Within r2SCAN+U+rVV10, ReNiAsO$_7$ in P-3, No. 147 is found to have a shear modulus of 47 GPa and a Young's modulus of 115 GPa.